Computed values

tetragonal Co2Fe3Ni (P4/mmm, No. 123); vdW-DF; near-Fermi-level density of states (DOS, window half-width ≈ 0.2 eV) 1.023 states/eV per atom; spin polarization near the Fermi level -73.97 %; largest on-site spin moment 2.709 μ_B
Fe4Pt5Ni7 (Cmm2); r2SCAN meta-GGA; V/N 12.6 A^3/atom
monoclinic CsGa2RbS4 (C2, No. 5); PBE+D4; calculated E_gap 2.84 eV
CdIn2 (C2/m); DFT (PBEsol) (remark: doubtful); near-Fermi-level density of states (DOS, window half-width ≈ 0.2 eV) 0.479 states/eV per atom; Fermi velocity averaged over the Fermi surface 11.27 10⁵ m/s
monoclinic AlN3ScY (Cc, No. 9); DFT (PBE); bulk modulus K 141 GPa
tetragonal HfO6Sr2Zr (I4/m, No. 87); DFT (PBEsol); average electron effective mass 0.66 mₑ
GaSb (I-4m2), (100) surface, 8.2 Å film; DFT-LDA; near-Fermi-level density of states (DOS, window half-width ≈ 0.2 eV) 0.396 states/eV per atom
trigonal HfS4Sn (P3m1, No. 156), As_{S} defect (site 4 of 4), 6.25% As; DFT-LDA (remark: doubtful); net spin magnetization integrated over the cell 0.246 μ_B; largest on-site spin moment 0.048 μ_B
gamma-copper(I) bromide, (110)-oriented surface, 6.1 Å film; r2SCAN meta-GGA; calculated direct band gap 1.636 eV; vs measured: bulk CuBr (cubic, F-43m): band gap 2.94 eV (300 K, direct)
orthorhombic Cu3S2Se2Ta (Cmm2, No. 35); DFT (PBEsol); density ρ 5.922 g/cm^3; nearest-neighbor distance averaged over all atoms 2.341 Å; a-axis lattice constant 7.655 Å; b-axis length 7.912 Å; lattice constant c 5.497 Å; mean bond length at the S site for 4-fold coordination 2.310 Å
rhombohedral IGZO (R3m, No. 160), V_{O}^× defect (next to 1 Ga), under +0.8% of biaxial strain in the (0001) plane (on the ordered crystal's own axes), 28-atom cell; r2SCAN meta-GGA; calculated E_LUMO − E_HOMO 0.807 eV
SnGe2SeTe2 (P3m1), (11-20) surface, 4.1 Å film; HSE06 hybrid DFT; CBM depth below vacuum 3.77 eV
orthorhombic BeS2TeZn2 (Imm2, No. 44), (010)-oriented surface, 5.9 Å film; PBE+D3(BJ) (remark: doubtful: it includes the strain energy of another functional's geometry); E_surf 0.67 J m-2
Al4As3P (P-43m); r2SCAN meta-GGA; ΔE_mix vs. F-43m AlP and F-43m AlAs 5.162 meV atom⁻¹
monoclinic titanium aluminide (C2/m, No. 12), (010)-oriented surface, 13.2 Å film; DFT (PBE) (remark: doubtful: it includes the strain energy of another functional's geometry); E_surf 1.84 J m-2
AsGa2N, (11-20)-oriented film, about 7 Å thick (on the ordered crystal's own axes), with P for the outermost As; rev-vdW-DF2; ionisation energy 5.28 eV
trigonal tungsten mononitride (P-3m1, No. 164), V_{W}^× defect, 36-atom cell, W-rich; DFT (PBE) (remark: doubtful: it includes the strain energy of another functional's geometry); defect formation energy -1.21 eV
A15 GeTa3; SCAN (remark: doubtful); near-Fermi-level density of states (DOS, window half-width ≈ 0.4 eV) 0.871 states/eV per atom
monoclinic Bi2S2Se (Pm, No. 6), 2D slab, 1 layer; PBEsol+D3(BJ) (remark: doubtful); ionisation energy 6.21 eV
monoclinic HfN3Ti2 (P2/m, No. 10); DFT (PBEsol); formation energy per atom -1.94 eV/atom
rhombohedral CdClNZn (R3m, No. 160), (11-20)-oriented surface, 3.5 Å film; PBE+D3 (remark: doubtful: it includes the strain energy of another functional's geometry); E_surf 0.64 J m-2
GaBAs2 (R3m), (11-20) surface, 14.9 Å film; HSE06@PBE; calculated direct band gap 1.118 eV
S3Se3Sn2Ti, 2D slab; DFT (PBEsol) (remark: doubtful: the cell and its end members may not have kept one structure); mixing energy relative to isostructural TiSSe and SnSSe sheets 62.78 meV atom⁻¹
Mg3PAs (Pm), Ag substituting for Mg (site 1 of 3), 1 in 18; DFT (PBEsol); substitution energy E_sub 1.52 eV